Calculated properties

hybrid DFT (HSE06) gives RbAgCu2Cl4 (space group #23) a computed band gap of 3.29 eV.
DFT (r2SCAN) gives Zr4TiZn7 (space group P-1) a computed band gap of 0.00 eV.
GW (G0W0 from r2SCAN) predicts that M-type LuTaO4 (space group #15) has a computed band gap of 6.35 eV.
hybrid DFT (HSE06) gives AuSc3N2 (space group P63/mmc) a computed band gap of 0.00 eV.
hybrid DFT (HSE06) predicts that K3Nd2HoO6 (space group #12) (remark: 4f levels left out) has a computed band gap of 5.24 eV.
hybrid DFT (HSE06) gives Ba2Sr6MnTi7O22 (space group #35) a computed band gap of 1.24 eV.
hybrid DFT (HSE06) gives RbNaCu2F8 (space group #82) a computed band gap of 3.58 eV.
DFT (r2SCAN) gives Mg6VH16 (space group Fm-3m) a computed band gap of 0.00 eV.
hybrid DFT (HSE06) predicts that LaMnFeSi2 (space group I-4m2) has a computed band gap of 0.00 eV.
hybrid DFT (HSE06) predicts that La2Pd3PtAs4 (space group #115) has a computed band gap of 0.00 eV.
r2SCAN+rVV10 predicts that AuSb3 (space group #65) has a computed band gap of 0.00 eV.
hybrid DFT (HSE06) predicts that C11H15N5O3 (space group P-1) has a computed band gap of 3.89 eV.